{"formula": "L1₁-ordered PtCu", "xc": "DFT-r2SCAN", "compression modulus [GPa]": 219}
{"formula": "Zr₂PbC MAX phase", "case": "(101̄1) surface", "xc": "DFT-r2SCAN", "surface energy [J m-2]": 1.63}